Calculated properties

crystal	symmetry	functional	result
SrPt₂Al₃	No. 12	r2SCAN meta-GGA	bare intraband plasma frequency ħω_p 3.92 eV; minimum unscreened plasma energy over polarizations 2.45 eV; energy of the lowest plasmon mode 14.77 eV; plasmonic quality factor −ε_1/ε_2 at 633 nm 0.99; solar absorptivity of the opaque material 32 %; luminous transmittance of a 10 nm thick film 40 %
TiTa3Ru4	Pmmm	r2SCAN meta-GGA	bare intraband plasma frequency ħω_p 4.82 eV; minimum unscreened plasma energy over polarizations 3.94 eV; energy of the lowest plasmon mode 15.97 eV; solar absorptivity of the opaque material 42 %; luminous transmittance of a 10 nm thick film 18 %; spectral width of the indefinite-permittivity range 0.00 eV